crystal  symmetry  functional  remark  heat of formation [eV atom⁻¹]  experiment
hexagonal La2O3  -  BEEF-vdW  -  -3.52  formation enthalpy -1793.7 kJ/mol, or -3.7181 eV/atom (A-type, 298 K)
TaVMoIr  F-43m  r²SCAN  -  -0.39  -
rhombohedral PdNiSi4  R-3m, rhombohedral  LDA  -  -0.35  -
tetragonal CaZn4Si3  P4/mmm, tetragonal  PET-OMat-S (machine-learned potential)  -  -0.14  -
L21 TiPd2In  -  HSE06  -  -0.73  -
trigonal TiIrAl3  P3m1, trigonal  r2SCAN-L  -  -0.53  -
monoclinic Sc4S2TeSeH4  C2/m, monoclinic  SCAN  doubtful: it includes the strain energy of another functional's geometry  -1.33  -
trigonal AuGeAs  P3m1, trigonal  HSE06  -  0.16  -
Ba2SrPbSe4  P2/m  vdW-DF3-opt1  -  -1.73  -
hexagonal LaSc3  P-6m2, hexagonal  rev-vdW-DF2  doubtful: it includes the strain energy of another functional's geometry  0.08  -
La3Y3In3Mg2Al  Imm2  PBEsol  -  -0.40  -
trigonal Li2LaAgI6  P-3m1, trigonal  HSE06  -  -1.30  -
MgHfZn4  P6/mmm  r2SCAN+D3(BJ)-ATM  -  -0.24  -
rhombohedral InSbNAs  R3m, rhombohedral  HSE06  doubtful: it includes the strain energy of another functional's geometry  0.46  -
hexagonal CrAs2  P-6m2, hexagonal  PET-OMat-S+D3(BJ) (machine-learned potential)  -  -0.03  -
BaAs2B2O7  R32  OFR2  doubtful: it includes the strain energy of another functional's geometry  -2.15  -
trigonal Pd3In2  P-3m1, trigonal  MS1  doubtful: it includes the strain energy of another functional's geometry  -0.40  -
rhombohedral CuSc2O  R3m, rhombohedral  WC  doubtful: it includes the strain energy of another functional's geometry  -1.49  -
SnPbGe3Si3  Pm  PBEsol  -  0.16  -
tetragonal Cu5Ni  P4/mmm, tetragonal  r²SCAN  -  0.02  -
monoclinic KAuCdS2  P2/c, monoclinic  r²SCAN  -  -0.86  -
rhombohedral KInS2  R3m, rhombohedral  LDA  -  -1.04  -
orthorhombic Zr4N3  Cmmm, orthorhombic  rMS-RPBEl  -  -1.46  -
Ag2HgSiS3Se  Cm  r²SCAN  -  -0.40  -
rhombohedral Sn2HfSiO6  R3, rhombohedral  HSE06  doubtful: it includes the strain energy of another functional's geometry  -2.31  -
triclinic AuBiW2O8  P-1, triclinic  HSE06  -  -1.60  -
hexagonal ScAgGa  P-6m2, hexagonal  rSCAN  -  -0.48  -
tetragonal BeCuAgGeS4  I-4, tetragonal  r²SCAN  -  -0.54  -
monoclinic TiNb3Al4  Pm, monoclinic  r2SCAN-L  -  -0.33  -
trigonal NiCo2Ge2  P3m1, trigonal  LDA  -  -0.25  -
rhombohedral Zn3MoO6  R3, rhombohedral  r²SCAN  -  -1.78  -
tetragonal Ba2WO4  I4/mmm, tetragonal  r²SCAN  -  -2.64  -